First-principles data

Formula  Case  Functional  Remark  ICOHP(Br-Si), mean for added Br bonded to 1 Si [eV]  ICOBI bond index of the Br–Si bonds, averaged over added Br with Si coordination number 1
originally adsorbate-free Si(111) in the (2×2) adatom/rest-atom reconstruction, with 2.6 Br nm⁻² added by adsorption  1.53 nm² slab cell  r²SCAN+rVV10  from a provisional projection  -6.08  0.89